Calculated properties

## the gas-phase dissociative electron attachment e⁻ + SBr → S⁻ + Br
B2GP-PLYP-D3(BJ)//ωB97X-D3(BJ) results
remark: not checked against measurements
thermodynamic threshold energy at 0 K: 0.39 eV

## free-standing (111) slab of polar orthorhombic (Pca21) ZrO$_2$ with 10 cation layers, P along [001], double-sided H$_2$O adsorption (4 per face) with 1 H⁺ removed at P+ and re-adsorbed at P−, all per 46 Å² cell
r²SCAN+rVV10 results
remark: not checked against measurements
mean distance from OH to its 2 neighboring cations at the surface with negative polarization charge: 2.22 Å
⟨q$_{Bader}$⟩ for OH coordinated by 2 cations on the negative polar face: -0.71 e
mean Bader charge of H2O bound to no cations (at the polarization's negative face): -0.02 e
average bond length of H$_2$O coordinated to 1 cation on the negatively polarized surface: 2.36 Å
avg. Bader partial charge of H$_2$O (bound to 1 cation, negative polar surface): 0.00 e

## one Hf atom on free-standing graphene with a single C vacancy whose 3 rim atoms are replaced by N, where it lands, in a periodic sheet of 71 atoms
r²SCAN+rVV10 results
work function on the adatom side of the sheet: 3.95 eV

## freestanding (100)-oriented film of rocksalt AlN (Fm-3m, 12 cation layers thick), pristine surface
r²SCAN+rVV10 results
remark: not checked against measurements
average bond distance in metal layer 1 counting inward from the surface (mean of top and bottom): 2.011 Å
average bond distance in metal layer 2 counting inward from the surface (mean of top and bottom): 2.022 Å
average bond distance in metal layer 3 counting inward from the surface (mean of top and bottom): 2.014 Å
average bond distance in metal layer 4 counting inward from the surface (mean of top and bottom): 2.015 Å
average bond distance in metal layer 5 counting inward from the surface (mean of top and bottom): 2.015 Å
average bond distance in metal layer 6 counting inward from the surface (mean of top and bottom): 2.015 Å

## an isolated pair of neutral Ar and Sc atoms, lowest electronic state found, relative to the separate atoms
scalar-relativistic CCSD(T) results
remark: not checked against measurements
E$_{int}$ at R = 0.2 Å: 7389.5 eV
E$_{int}$ at R = 0.25 Å: 4766.4 eV
E$_{int}$ at R = 0.3 Å: 3166.0 eV
E$_{int}$ at R = 0.35 Å: 2167.3 eV
E$_{int}$ at R = 0.4 Å: 1541.6 eV
E$_{int}$ at R = 0.45 Å: 1132.4 eV

## decomposition Al(C$_2$H$_5$)$_2$I* → Al(C$_2$H$_5$)$_2$* + I* over Al-terminated γ-TiAl(110)
rev-vdW-DF2 results
remark: this method missed its lab check; no saddle was found on the path; a reactant or product has no intact minimum; further bonds break past the saddle
barrier along the proposed path, relative to the adsorbed reactant: 0.00 eV
barrier along the proposed path, relative to the gas-phase reactant: -1.48 eV

## Cl⁻ + SiClBr$_2$ dissociation channel of isolated SiCl$_2$Br$_2$⁻
ωB97M-V//ωB97X-D3(BJ) results
remark: not checked against measurements
dissociation energy D_0: 2.10 eV

## RuTi [No. 221], [001](100) slip
DFT-r2SCAN results
remark: not checked against measurements
γ$_{us}$ (normal relaxation only): 2641 mJ/m²
fractional slip displacement at the energy maximum, relaxed only along the plane normal: 0.5
maximum restoring stress, relaxation along the plane normal only: 28.45 GPa

## Mg substituting for Al at the Σ3 (112)[1$\bar{1}$0] symmetric tilt grain boundary in RuAl with the CsCl structure, solute coverage of one atom per 0.87 nm²
DFT-r2SCAN results
remark: not checked against measurements; the host has moments that may be an artifact
Rice-Wang change in work of separation per solute atom, solute at its most stable site on either fracture surface (negative if embrittling): -0.83 eV
Δ(2γ_int), solute at its most stable site on either fracture surface: -0.15 J/m^2
E$_{seg}$^FS (substitutional in bulk RuAl → lowest-energy site on either fracture surface, negative = bound): -1.17 eV

## melt-quenched amorphous InGaZnO$_4$ (quench rate 270 K/ps), Zn atom (bonded to 4 O; 3.52 Å from the defect) at an O vacancy holding one H (charge +1; as H on metal; the missing O was bonded to 1 In and 3 Zn; nearest metals Zn at 1.9 Å, Zn at 2.3 Å, In at 2.6 Å, Zn at 2.9 Å and Ga at 3.2 Å)
LAK on r²SCAN geometries results
remark: such values missed their lab check; a learned potential made the glass; includes a lasting rearrangement of the glass
C_Q (e²qQ/h) of ⁶⁷Zn: -9.1 MHz

## Ti$_2$CN [No. 141], substitutional Ru impurity at the C site, ordered alloy
DFT-r2SCAN results
Bader charge on Ru: -1.21 e
local magnetic moment on Ru: 0.0 μ_B
defect relaxation volume: 12.9 Å^3
d$_{min}$(Ru-Ti): 2.30 Å

## SiH2Cl2 adsorbed on amorphous Al2O3 with 7.2 F per nm², coverage 0.90 per nm², intact
rev-vdW-DF2//r²SCAN+rVV10 results
remark: not checked against measurements; one small patch, and a learned potential made the glass; the surface is metastable, as it has a lower form
adsorption energy (negative if bound): -0.65 eV

## bare W(110), reaction MoCl5 → MoCl4* + Cl* at a full inhibitor layer of diethyl disulfide (bound by Et2S2 → 2 C2H5S*; 2.7 per nm²), less one molecule per cell,, 1.48 nm² cell, gas at 10 Pa
transition-state theory on r²SCAN+rVV10 results
remark: not checked against measurements; from a constrained structure, not a true saddle; the inhibitors move aside, over an unknown barrier; the product can fall back, so it assumes a further step that takes 1 s; with estimated vibrations
log10(net TOF / s⁻¹) at 250 °C, without competing reactions: -4.7
log10(net TOF / s⁻¹) at 400 °C, without competing reactions: -3.5
log10(net TOF / s⁻¹) at 550 °C, without competing reactions: -2.7

## acid hydrolysis of the Si–C bond in the low-k organosilicate cluster model Si(OH)$_2$F-CH$_3$ by aqueous H$_3$O⁺, 3 additional explicit waters, etchant concentration 1 mol/L, direct mechanism with no adduct formation, alternative to the lowest-energy path located
ωB97M-V/SMD//B3LYP-D4 results
remark: this method missed its lab check; probably too high, as the hydronium must stay beside the bond
Gibbs free energy barrier at 25 °C (largest rise from the reactants or any preceding minimum): 197.2 kJ mol⁻¹

## 4H-silicon carbide [No. 186], Ta at an interstitial site, spin state with total moment 0 μB for defect charge +1 and 1 μB for defect charge 0
DFT-r2SCAN results
ΔQ in the one-dimensional configuration coordinate diagram (+1/0): 3.47 amu^½ Å
largest single-atom relaxation between charge states +1 and 0: 0.41 Å

## surface decomposition of SiHF$_2$* to SiHF* + F* on the Si termination of tetragonal-phase MoSi$_2$(112)
optB88-vdW//rev-vdW-DF2 results
remark: the same calculation in rev-vdW-DF2 missed its lab check; the saddle is mainly another motion than the bond's breaking
activation energy from the adsorbed reactant: 0.47 eV